| formula | space group | theory | result |
|---|---|---|---|
| Sn2SiGe5 | Ima2, orthorhombic | PET-OMat-S (machine-learned potential) | atomic volume 26.5 Å³ per atom |
| GaAlPSb | P3m1, trigonal | PET-OMAD-S (machine-learned potential) | E_f -0.19 eV per atom |